formula	symmetry	theory	atomic volume [Å^3/atom]
hexagonal CsBC₇	No. 187	DFT (r2SCAN)	14.8
tetragonal CsCaHCl₂	No. 123	r2SCAN+rVV10	26.8